α-cristobalite SiO2(101) with 4.9 single silanols per nm², reaction O-SiH3* + MeNH2 → O-SiH2(NHMe)* + H2 (co-reactant's ligand exchange; following O-H* + SiH3(NiPr2) → O-SiH3* + HNiPr2; the grafted Si is bonded to one O of the surface), 1.63 nm² cell by HSE06-D3(BJ)//r2SCAN+rVV10 with a CCSD(T) cluster correction (remark: r2SCAN+rVV10 missed its lab check on barriers; a higher saddle may lie on the way) → activation barrier (from the adsorbed state) 1.55 eV, transition-state energy (relative to the separated reactants) 0.67 eV, reverse barrier (from the adsorbed products) 1.54 eV
clean (-111) facet of m-HfO2, ligand transfer O* + GeF4 → O-GeF3* + F*, which hands F to a top Hf atom (originally bonded to 6 O), cell area 1.31 nm² by HSE06-D3(BJ)//r2SCAN+rVV10 (remark: not checked against measurements; a higher saddle may lie on the way; the saddle covers only a later part of the step) → activation barrier (from the adsorbed state) 0.05 eV, transition-state energy (relative to the separated reactants) -2.62 eV, overall barrier (largest rise from any state to a later one) 0.05 eV